Calculated properties

## amorphous HfO2 with 6.7 OH per nm², then modified (OH replaced by F: 0.8 per nm²), recoil ejection of HfF from the surface, 1.19 nm² cell, 0 K, one simulation of a 15.4 eV kick along the outward normal to the whole HfF unit, which is anchored by 6 Hf-O bonds and whose Hf sits 1.67 Å below the top atom
r2SCAN molecular dynamics results
remark: may be off, as the trajectory didn't conserve energy well; the fragment may still share charge with the slab where its flight was stopped; a learned potential made the glass
attractive force drawing HfF back to the surface after 137.63 fs: 1.25 eV/Å
attractive force drawing HfF back to the surface after 170.62 fs: -1.94 eV/Å
attractive force drawing HfF back to the surface after 200.13 fs: -0.34 eV/Å
attractive force drawing HfF back to the surface after 228.26 fs: 1.44 eV/Å
attractive force drawing HfF back to the surface after 258.12 fs: -0.39 eV/Å